Simulation summary

## epsilon-Bi2O3 (Pccn, no. 56), under biaxial strain of +1% in the (100) plane
DFT-PBEsol results
perpendicular strain ε⊥ along the (100) normal: -1.131 %

## tantalum niobium vanadium oxide (TaNbV2O10) (Pm, no. 6), under biaxial strain of -1.2% in the (100) plane
DFT (r2SCAN) results
perpendicular strain ε⊥ along the (100) normal: 1.262 %

## H4 Mg1 O4 Zn1 (P2/m, no. 10), under biaxial strain of -2.4% in the (100) plane
PBE+D3(BJ) results
perpendicular strain ε⊥ along the (100) normal: 1.252 %

## hafnium iridium rhodium arsenide (HfIr3Rh3As4) (Amm2, no. 38), under biaxial strain of +1% in the (100) plane
DFT-PBE results
perpendicular strain ε⊥ along the (100) normal: -1.296 %